Simulation summary

Formula	Symmetry	Functional	Remark	Enthalpy of mixing ΔH_mix from the Cm end members Zn₃SSeTe and Mg₃SSeTe [meV/atom]
Mg₅ZnS₂Se₂Te₂	P1	hybrid DFT (HSE06)	doubtful: it includes the strain energy of another functional's geometry	13.06